DFT results

At the DFT (LDA) level, a Se-on-B substitution in KB6 (No. 221) (1/24 substitution) (remark: doubtful: it includes the strain energy of another functional's geometry) shows a substitution energy of -0.09 eV. At the BEEF-vdW level, the (11-20) surface of YScSe2 (R3m) (9.6 Å film) shows a density of states within about 0.2 eV of the Fermi level of 0.633 states/eV per atom. According to DFT-r2SCAN, the (110) surface of TiS (I41md) (11.3 Å film) has an ionization energy of 3.24 eV. At the AM05 level, a neutral H vacancy (site 1 of 2) in Rb2SiH5F (I4mm) (36-atom cell, from the pure elements) (remark: doubtful: it includes the strain energy of another functional's geometry) shows a defect formation energy of 1.46 eV. According to MACE-MPA-0 (machine-learned potential), a neutral missing Li atom in a sheet of Li2TeI6 (supercell size: 63 atoms, reference: pure elements) has a defect formation energy of 2.61 eV. According to DFT-HSE06, a Pt-on-Pd substitution in SrPdBi2O6 (No. 146) (1/4 substitution) has a computed widest gap near the Fermi level of 2.095 eV and a computed gap between filled and empty levels of 2.095 eV. According to r2SCAN+rVV10, a (100) slab of LaNi2Si2 (No. 129) (t_film = 6.1 Å) has a density of states within about 0.2 eV of the Fermi level of 0.615 states/eV per atom. According to DFT-PBEsol, a Zn-on-In substitution in ordered In0.5Ga0.5AlO3 (No. 160) (1/4 substitution) has a net spin moment of the cell of 1 μB and a largest spin moment on one atom of 0.113 μB. According to M06-SX, a neutral missing U atom in rhombohedral UCaO4 (supercell of 24 atoms) has a computed gap between filled and empty levels of 0.000 eV, a net spin moment of the cell of 6 μB and a largest spin moment on one atom of 0.810 μB. According to DFT-HSE06, a neutral missing Ti atom (site 2 of 2) in HfTi2SiO8 (No. 44) (supercell size: 48 atoms, reference: pure elements) (remark: doubtful: it includes the strain energy of another functional's geometry) has a defect formation energy of 15.58 eV. At the DFT-PBEsol level, a (100) slab of Na2UO4 (No. 55) (t_film = 8.5 Å) shows an ionization energy of 5.69 eV. According to DFT-HSE06, Pb7S6Se (No. 148) has a lattice constant a of 11.22 Å and a lattice constant c of 10.40 Å. At the DFT-HSE06 level, CaAgSb (Pnma) shows a computed smallest direct gap of 0.784 eV. At the PET-OMat-S (machine-learned potential) level, a (100) slab of RhAu4 (No. 87) (t_film = 9.5 Å) shows a surface energy of 1.28 J/m2. According to TPSS, HfTaC2 (No. 166) has a density of states within about 0.4 eV of the Fermi level of 0.269 states/eV per atom. According to DFT-PBEsol, FeCuAl (No. 129) has a bulk modulus of 150 GPa.